Computed values

Calculations on AuZn2Ga2 [Ccc2, #37] ((010) biaxial strain, ε = -1.5%) with PBE yield a longest distance from Zn to its first shell of neighbours of 3.069 Å. With LDA, we obtain for K2WF4Cl2 [P4/mmm, #123] a density of states within about 0.2 eV of the Fermi level of 0.897 states/eV per atom. With PBE, we obtain for Al3AsSb2 [P3m1, #156] ([0001]–[1-100] shear strain: +3%) a calculated band gap of 0.4 eV. With PET-OMat-S (machine-learned potential), we obtain for Ni5CoSi2Ge [Amm2, #38] a bulk modulus of 190 GPa. Calculations on FePtNi [P3m1] (-1.5% biaxial strain in the (0001) plane) with r2SCAN yield a density of states within about 0.2 eV of the Fermi level of 0.748 states/eV per atom, a mean Fermi velocity of 4.513 10⁵ m/s, a spin polarisation near the Fermi level of -58.80 % and a largest spin moment on one atom of 3.072 μB. Calculations on Sc2CS [P3m1, #156] with GW (G0W0@PBE) yield a calculated smallest direct gap of 2.113 eV. Calculations on Ga6AlAs6Sb [Cm, #8] ((001) biaxial strain, ε = -1.6%) with HSE06@PBE yield a calculated smallest direct gap of 1.068 eV. Calculations on R8 silicon [R-3, #148] (+1% biaxial (0001) strain at constant perpendicular cell length) with PBEsol yield a mean distance to the nearest neighbour of 2.369 Å, a shortest distance from Si to its first shell of neighbours of 2.365 Å and a longest distance from Si to its first shell of neighbours of 2.424 Å.